Calculated properties

DFT-r2SCAN predicts that the O_i–O_i defect pair in RuAl [Pm3̄m] (CsCl type structure, 108-site supercell) has a O-O distance (in the most stable configuration found) of 2.83 Å.

DFT-r2SCAN predicts that the O-O pair (interstitial O) in Ru [P63/mmc] (96-site supercell) has a O-O distance (in the most stable configuration found) of 3.10 Å.

PBE0-D3(BJ) gives gaseous O2 a O-O distance of 1.19 Å.